TlBrCl [I41] by r2SCAN+rVV10 => density 5.38 g/cm³, energy above competing phases 15 meV/atom, cohesive energy 2.59 eV/atom
Cl6 Er1 Na3 [Fddd] by r2SCAN+rVV10 => density 2.94 g/cm³, energy above competing phases 9 meV/atom
MgZn2-type ScRu2 by DFT-r2SCAN => density 8.48 g/cm³, energy above competing phases -32 meV/atom, cohesive energy 5.94 eV/atom, states at Fermi level 1.01 per eV per atom
Ba3 I2 In2 O5 [I4/mmm] by r2SCAN+rVV10 => density 6.23 g/cm³, energy above competing phases 15 meV/atom, cohesive energy 4.76 eV/atom
Bi1 Cl1 O3 Ti1 [C2/m] by r2SCAN+rVV10 => density 5.95 g/cm³, energy above competing phases 38 meV/atom, cohesive energy 5.29 eV/atom
Bi2 La1 O6 Sb1 [P2/c] by DFT-r2SCAN => density 7.06 g/cm³, energy above competing phases 39 meV/atom, cohesive energy 4.75 eV/atom
Heusler Co2FeGe by DFT-r2SCAN => density 8.83 g/cm³, energy above competing phases -23 meV/atom, cohesive energy 4.69 eV/atom, states at Fermi level 0.15 per eV per atom
La2 Os1 Zn1 [Fm-3m] by r2SCAN+rVV10 => density 9.36 g/cm³, energy above competing phases 131 meV/atom, cohesive energy 4.79 eV/atom, states at Fermi level 0.73 per eV per atom
layered perovskite Sr2Nb2O7 [Cmc2_1] by DFT-r2SCAN => density 5.15 g/cm³, energy above competing phases -9 meV/atom, cohesive energy 6.50 eV/atom [experiment: density = 5.206 g/cm³ (from XRD lattice parameters)]
Cl2 La2 P1 [R-3m] by r2SCAN+rVV10 => density 4.37 g/cm³, energy above competing phases 3 meV/atom, cohesive energy 5.25 eV/atom, states at Fermi level 0.32 per eV per atom
chalcopyrite LiGaTe2 by r2SCAN+rVV10 => density 4.67 g/cm³, energy above competing phases -20 meV/atom, cohesive energy 3.13 eV/atom
rock-salt HgO by DFT-PBE => density 12.07 g/cm³, energy above competing phases 192 meV/atom, cohesive energy 1.77 eV/atom, states at Fermi level 0.36 per eV per atom [experiment: HgO (Pnma): cohesive energy = 401.32 kJ/mol (enthalpy of atomisation at 298 K); HgO (montroydite, orthorhombic, Pnma): density = 11.14 g/cm³]